DFT results

H/Ru(0001) (1 ML, fcc hollow), surface Ru atom (bonded to 3 H and 9 Ru, and to Si of the adsorbate; 0.1 Å above the adsorbate-free surface's top heavy atom) beside intact adsorbed SiH3(NMe2), at a coverage of 0.99/nm² / r2SCAN+rVV10 / smallest bonded Ru–H distance 1.86 Å / distance from Ru to its farthest bonded H neighbor 1.93 Å / shortest Ru–Ru bond length 2.67 Å / max. Ru-Ru bond distance 2.75 Å / bond length between surface Ru and adsorbate Si 2.86 Å